Calculated properties

formula; space group; case; functional; remark; result
Si vacancy on Mo/Si-terminated A15 Mo3Si(100); -; unreconstructed surface, lowest-energy termination; r2SCAN + transition-state theory with r2SCAN vibrations; "this method missed its lab check on pure metals' adatoms; a lower path may exist"; "log₁₀ defect diffusivity (cm²/s) at 300 °C along the faster of two perpendicular in-plane axes -23.4; log10 of the surface mass-transport diffusivity δD (cm³/s) at 100 °C along the faster of two perpendicular surface axes of the stoichiometric crystal -82.8; log10 of the surface mass-transport diffusivity δD (cm³/s) at 300 °C along the faster of two perpendicular surface axes of the stoichiometric crystal -56.3; log10 of the surface mass-transport diffusivity δD (cm³/s) at 400 °C along the faster of two perpendicular surface axes of the stoichiometric crystal -48.9"
orthorhombic ScSi; Cmcm; paired Sc and Si vacancies; r2SCAN + transition-state theory with r2SCAN vibrations; "this method missed its lab check on diffusion in compounds; a lower path may exist; uses lower magnetic states in which it wasn't relaxed"; log10 of the defect diffusion coefficient along the a axis in cm²/s at 300 °C -18.4
the Al vacancy on Al-terminated I4/mmm Al4Ca(112); -; ideal cut, lowest-energy termination; RPBE + transition-state theory with r2SCAN vibrations; the same calculation in r2SCAN missed its lab check on pure metals' adatoms; "log10 of the [-110]-direction defect diffusion coefficient in cm²/s at 300 °C -7.9; log10 surface mass diffusivity δD [cm³/s], stoichiometric crystal, [-110] direction, 100 °C -29.6; log10 surface mass diffusivity δD [cm³/s], stoichiometric crystal, [-110] direction, 300 °C -21.9; log10 surface mass diffusivity δD [cm³/s], stoichiometric crystal, [-110] direction, 400 °C -19.8"
cubic Mo3Al; Pm-3n; Al_Mo-V_Mo pair; RPBE + transition-state theory with r2SCAN vibrations; the same calculation in r2SCAN missed its lab check on diffusion in compounds; log10 Dd (Dd in cm²/s, diffusivity of the defect itself, T = 300 °C) -27.8
the Si adatom on Si/Ta-terminated CuAl2-type Ta2Si(110); -; ideal cut, lowest-energy termination; RPBE + transition-state theory with r2SCAN vibrations; "the same calculation in r2SCAN missed its lab check on pure metals' adatoms; this ideal face wouldn't be stable in equilibrium"; lg D_defect (D in cm²/s, 300 °C, ⊥ [001]) -10.3
adatom of calcium on the Ca-terminated (010) facet of CaSi in the CrB structure; -; unreconstructed surface, lowest-energy termination; r2SCAN + transition-state theory with r2SCAN vibrations; "this method missed its lab check on pure metals' adatoms; uses lower magnetic states in which it wasn't relaxed"; "lg D_defect (D in cm²/s, 300 °C, ⊥ [001]) -7.7; log10 [δ_sD_s (cm³/s)] across [001], 100 °C, stoichiometric compound -39.0; log10 [δ_sD_s (cm³/s)] across [001], 300 °C, stoichiometric compound -28.6; log10 [δ_sD_s (cm³/s)] across [001], 400 °C, stoichiometric compound -25.7"
Hf vacancy on Si-terminated C49 HfSi2(021); -; unreconstructed surface; RPBE + transition-state theory with r2SCAN vibrations; "the same calculation in r2SCAN missed its lab check on pure metals' adatoms; its lowest form is Si vacancy plus Hf vacancy plus Si adatom; a lower path may exist; a lower form of the defect may exist; another, rearranged cut of this plane is lower; this ideal face wouldn't be stable in equilibrium"; "log10 of the [100]-direction defect diffusion coefficient in cm²/s at 300 °C -24.6; log10 surface mass diffusivity δD [cm³/s], stoichiometric crystal, [100] direction, 100 °C -57.8; log10 surface mass diffusivity δD [cm³/s], stoichiometric crystal, [100] direction, 300 °C -40.5; log10 surface mass diffusivity δD [cm³/s], stoichiometric crystal, [100] direction, 400 °C -35.7"
Al2Ti; Cmmm; interstitial Al, with the a axis shorter than b; r2SCAN + transition-state theory with r2SCAN vibrations; "this method missed its lab check on diffusion in compounds; the barrier is too low for transition-state theory"; log10 of the defect diffusion coefficient along the c axis in cm²/s at 300 °C -3.2
AuAl2; Fm-3m; interstitial Al; r2SCAN + transition-state theory with r2SCAN vibrations; this method missed its lab check on diffusion in compounds; log10 Dd (Dd in cm²/s, diffusivity of the defect itself, T = 300 °C) -12.1
V_Si on the Rh/Si-terminated (101) surface of MnP-type RhSi; -; surface atoms displaced to the lowest-energy structure found in the as-cut cell; r2SCAN + transition-state theory with r2SCAN vibrations; "this method missed its lab check on pure metals' adatoms; uses lower magnetic states in which it wasn't relaxed"; "log10 of the [010]-direction defect diffusion coefficient in cm²/s at 300 °C -7.5; log10 surface mass diffusivity δD [cm³/s], stoichiometric crystal, [010] direction, 100 °C -30.2; log10 surface mass diffusivity δD [cm³/s], stoichiometric crystal, [010] direction, 300 °C -23.4; log10 surface mass diffusivity δD [cm³/s], stoichiometric crystal, [010] direction, 400 °C -21.5"
Cu2Al3; P-3m1; Al vacancy; RPBE + transition-state theory with r2SCAN vibrations; "the same calculation in r2SCAN missed its lab check on diffusion in compounds; its lowest form is Cu vacancy plus Cu on Al's site"; log10 of the defect diffusivity in the basal plane in cm²/s at 300 °C -9.1
hexagonal Al3Y; P63/mmc; Al_Y-V_Y pair; PBEsol + transition-state theory with r2SCAN vibrations; the same calculation in r2SCAN missed its lab check on diffusion in compounds; log10 of the defect diffusivity in the basal plane in cm²/s at 300 °C -26.5